Compound, Space group, Case, Functional, Remark, Result
MgAcSiBr, "R-3m, #166", in the MgAcGeBr lattice, r²SCAN+D3(BJ), without LO-TO splitting, highest zone-center phonon 329 cm⁻¹
InAl7N5AsP2, "Pm, #6", +1% strain applied along the [010] axis, DFT (PBEsol), without LO-TO splitting, highest zone-center phonon 713 cm⁻¹
Al3PSb2, P3m1, -, r2SCAN meta-GGA, without LO-TO splitting, highest zone-center phonon 420 cm⁻¹
Zr2S, P-3m1, -, r²SCAN-L, -, formation energy -1.2 eV per atom